Computed values

PBE0@PBE predicts that Al3PAsSb [P3m1, No. 156] (sheared by +2.25% between the [0001] and [11-20] axes) has a computed minimum vertical band gap of 2.057 eV.